First-principles data

When the etch step (*Si)(*SiH)SiF2 → the surface without it + SiF2(g) (SiF2 leaving; once the site has reacted with 1 HF) on Si(110) with a single hydrogen atom chemisorbed on each first-layer silicon atom (1.25 nm² surface cell) is calculated with transition-state theory on RPBE//r2SCAN+rVV10 (remark: r2SCAN+rVV10 missed its lab check on barriers), the log10 of the barrier-crossing rate constant in s⁻¹ at 25 °C is -18.0, the log10 of the barrier-crossing rate constant in s⁻¹ at 250 °C is -4.3 and the log10 of the barrier-crossing rate constant in s⁻¹ at 600 °C is 3.0.
When the reaction SiH2Cl* → SiH2* + Cl* (decomposition of an adsorbed fragment; the group's Cl moves to a surface Si atom that is three or more bonds from its site, and its Si atom bonds to a surface Si atom that is two bonds from its site) at the two atoms of one dimer (Si-SiH2Cl and Si-Cl) on Si(001)-2×1 surface with a single subsurface Ge atom beneath the reactive site, otherwise clean (2.36 nm² surface cell) is calculated with transition-state theory on r2SCAN+rVV10 (remark: this method missed its lab check on barriers; a state with two lone dangling bonds may have a lower, spin-polarized form), the log10(k/s⁻¹) at 400 °C is 7.3, the log10(k/s⁻¹) at 600 °C is 8.4, the log10(k/s⁻¹) at 800 °C is 9.0 and the log10(k/s⁻¹) at 1000 °C is 9.5.
When the reaction O-HfCl3* + HCOOH → O-HfCl2(O2CH)* + HCl (co-reactant's ligand exchange; following O-H* + HfCl4 → O-HfCl3* + HCl; the grafted Hf is bonded to one O and one OH of the surface) on hydroxylated α-cristobalite SiO2(101) with 4.9 single silanols per nm² (1.63 nm² surface cell) is calculated with transition-state theory on rev-vdW-DF2//r2SCAN+rVV10 (remark: r2SCAN+rVV10 missed its lab check on barriers; the products lie above the transition state; the saddle may be that of another motion), the log10 k (s⁻¹) for barrier crossing from the adsorbed state, 300 °C is 6.8 and the log10 k (s⁻¹) for barrier crossing from the adsorbed state, 400 °C is 7.7.